First-principles data

An O atom (of a hydroxyl; neighbours Ga at 2.08 Å (which has 5 O), Zn at 2.11 Å (4 O), In at 2.19 Å (5 O); H at 0.973 Å; 0.97 Å from the defect) at an O vacancy holding two H (charge +2; as one H on metal and a hydroxyl; the missing O was bonded to 2 In and 1 Ga; nearest metals Ga at 1.8 Å, In at 2.1 Å, In at 3.0 Å, Ga at 3.7 Å and Ga at 3.7 Å) in amorphous-phase InGaZnO4 was studied in HSE06 on r2SCAN geometries (remark: such values missed their lab check; a learned potential made the glass), where its ¹⁷O quadrupole coupling constant (C_Q) equals -5.85 MHz and its η_Q equals 0.52.